First-principles data

formula	symmetry	functional	result
HfTe6Cl6	Pbcm	r²SCAN + spin-orbit coupling	energy separation of the spin-split valence bands 0.00 meV; valence-band spin-splitting constant 0.00 eV Å; SOC-induced conduction-band spin splitting 0.00 meV; spin-splitting parameter α of the conduction band 0.00 eV Å
Ba2O9P2Te	P-1, triclinic	r²SCAN	DOS effective mass md* of the conduction band 2.7 m_0; effective density of states for electrons at T = 300 K 1.1e+20 cm⁻³; energy separation to the next conduction band 0.83 eV; mh* 4.8 m_0; hole DOS mass mdh 6.2 m_0; hole effective density of states (Nv) at 300 K 3.9e+20 cm⁻³
Cl6NaRuTl	C2, monoclinic	r²SCAN+rVV10	effective mass of electrons at an angle of 2° to [10−1] 22 m_0
C17H12BrNO	P-1, triclinic	r²SCAN+rVV10	ΔEf -0.06 eV per atom
BaNa8Sr3	P3m1, trigonal	r²SCAN	V/N 44.4 Å³ per atom
HfIrO6Sr2	Fm-3m, cubic	r²SCAN	plasma energy ħω_p 2.17 eV; square root of the mean-square Fermi velocity 2.84 ×10⁵ m/s; resistivity–mean free path product (ρλ) 30.8 ×10⁻¹⁶ Ω m²; current spin polarisation P -100 %
Ba2GaBiAs	P21/m	r²SCAN+rVV10	elastic tensor component C46 -2.7 GPa
GaMn3Pd12	P4/mmm, tetragonal	r²SCAN	first-neighbor distance r(Pd–Ga) 2.73 Å; shortest Pd–Pd bond length 2.73 Å; first-neighbor distance r(Mn–Pd) 2.76 Å
Ca12SrZn6	Im-3, cubic	r²SCAN	absorption cross section per particle volume (C_abs/V) for a small sphere immersed in water, 400 to 700 nm 64 μm²/μm³; absorption cross section per particle volume (C_abs/V) for a small sphere immersed in water, 700 to 1350 nm 4.4 μm²/μm³
Br9Fr3Sn2	P-3m1, trigonal	r²SCAN+rVV10	N_5s(EF) of Sn in states/(eV·Sn atom) 0.057; N_5p(EF) of Sn in states/(eV·Sn atom) 0.012; N_4p(EF) of Br in states/(eV·Br atom) 0.021
GaSi2Y5	I4/mcm, tetragonal	r²SCAN	ρλ along the worst axis 49.3 ×10⁻¹⁶ Ω m²; current spin polarisation P -11 %
Pt6RhV	P4/mmm, tetragonal	r²SCAN	DOS at the Fermi level (SOC included) 1.27 per eV per atom; SOC-corrected cohesive energy 5.36 eV per atom